First-principles data

## NiV (Amm2, No. 38)
MEAM (force field) results
remark: without LO-TO splitting
highest optical phonon frequency at Γ: 376 1/cm